DFT results

[hybrid DFT (HSE06)] CaAg5F8 [I-4], C_F defect (2-fold site), site fraction 1/16: electronic density of states near the Fermi level (within about 0.4 eV) = 0.112 states/eV per atom